DFT results

- Ba2AgO2Cl in R-3m: r²SCAN+rVV10 density 4.87 g/cm³, energy above competing phases 21 meV/atom, cohesive energy 4.72 eV/atom
- Ga16PN15 in P3m1: r²SCANh theoretical band gap with spin-orbit coupling 2.08 eV, density 5.99 g/cm³, energy above competing phases 76 meV/atom
- Zr2ON2 in C2/m, Rh on Zr's site: the study of a defect (r²SCAN, against HSE06's band edges) defect's formation energy in mid-gap, under the growth that favours it 3.46 eV, peak of the defect's emission 1.11 eV, defect's classical barrier to capture 0.54 eV
- Ba2CuO2I (10-14) in R-3m: r²SCAN+rVV10 surface energy 0.45 J/m2
- Ca15MnS16 in Im-3m: r²SCAN volume 22.8 Å³/atom
- β-Ga2O3 in C2/m, Nb on Ga's site: the study of a defect in HSE06 (on r²SCAN's structures) defect's deepest level by HSE06, from the nearer band edge 1.39 eV
- LiSc2Tc (110) in Fm-3m: r²SCAN work function 3.70 eV
- CuMg26O27 in I4/mmm: HSE06 density 3.74 g/cm³
- Li2RhPb in F-43m: r²SCAN+rVV10 theoretical band gap 0.00 eV
- hP12-WB2 (20-23) in P6_3/mmc: r²SCAN+rVV10 surface energy 2.94 J/m2
- LiPtIn2 in Fm-3m, (110) surface: r²SCAN work function 3.83 eV
- HfZrOs2 (331) in Fm-3m: r²SCAN surface energy 2.91 J/m2
- Si31P (100) in I-43m: r²SCAN surface energy 1.42 J/m2
- periclase (MgO): HSE06 theoretical band gap 6.61 eV; vs lab value: band gap 7.7 eV (rock salt)
- Zn16PoS15 (100) in I-43m: r²SCAN surface energy 0.84 J/m2
- Sr2CuO2Cl (0001) in R-3m: r²SCAN+rVV10 surface energy 0.68 J/m2
- Sc2Au2Sn in P4/mbm, (201) surface: r²SCAN work function 3.69 eV
- YGaCl in P-3m1: r²SCAN+rVV10 theoretical band gap 0.00 eV
- Mg26MnO27 in Fm-3m: r²SCAN (remark: the magnetic order is undecided) net magnetic moment 0.09 μB/atom
- LaRhIn2 (112) in Cmcm: r²SCAN+rVV10 work function 3.83 eV
- zircon-type TaBO4: r²SCAN formation energy -2.93 eV/atom
- tetragonal Mo2B (211) in I4/mcm: r²SCAN+rVV10 work function 4.78 eV
- CdZn3Se4 in P-43m, Ag incorporated on the Zn sublattice: the study of a defect (r²SCAN, against HSE06's band edges, with one trapped carrier's self-interaction removed) defect's formation energy in mid-gap, under the growth that favours it 0.33 eV
- Zn16OS15 (100) in I-43m: r²SCAN surface energy 1.01 J/m2
- diamond cubic Si: r²SCAN shear modulus 69 GPa, Young's modulus 166 GPa; vs lab value: shear modulus 66.7 GPa (298 K, Voigt-Reuss-Hill average), Young's modulus 170 GPa
- Zn16S15F in I-43m: r²SCAN density 4.14 g/cm³, energy above competing phases 73 meV/atom, cohesive energy 3.12 eV/atom, states at Fermi level 0.20 per eV per atom
- Ca2MgIr2 (112) in Immm: r²SCAN surface energy 1.03 J/m2
- TaCu26 in Fm-3m: r²SCAN volume 11.7 Å³/atom
- Zn16TeS15 in I-43m: r²SCAN volume 20.1 Å³/atom
- Na7Lu8AgS16 in R-3m: HSE06 theoretical band gap 3.23 eV
- AlB2-type ZrB2 (11-22): r²SCAN+rVV10 surface energy 3.36 J/m2
- LaMg2Ga2 (110) in P4/mmm: r²SCAN surface energy 1.03 J/m2